DFT results

Q: What does DFT (LDA) give for neutral W on the Ta site in a sheet of TaWS4 (36-atom host supercell, chemical potentials taken from the elemental phases)?
A: The formation energy E_f is 0.51 eV.

Q: What does PET-OMat-S (machine-learned potential) give for a Fe-for-Ga substitution (site 3 of 5) in Ga5AlAs6 (P3m1) (substituted fraction x = 1/15)?
A: The substitution energy E_sub is 1.79 eV.